DFT results

PBEsol run on InFeB2O6 in #148, -2% strain applied along the [11-20] axis (remark: not the ground state) finished: largest spin moment on one atom = 3.962 μB, energy relative to the unstrained cell = 3.056 meV/atom, uniaxial stress, positive in tension = -5.010 GPa